DFT results

LiCa3 in Pm-3m | PBE (remark: doubtful: the cell and its end members may not have kept one structure) | energy of mixing from Ca and Li in the Fm-3m structure: 56.59 meV/atom